First-principles data

DFT-r2SCAN gives AlMg2CuSe4 (I-42m) an electrons per atom (filled shells, Cu 3d) of 9.8, a band centre from the valence band top (filled shells, Cu 3d) of -0.91 eV, an electrons per atom (filled shells, Al 3p) of 1.7, an electrons per atom (filled shells, Se 4p) of 5.1 and a band centre from the valence band top (filled shells, Se 4p) of -2.96 eV.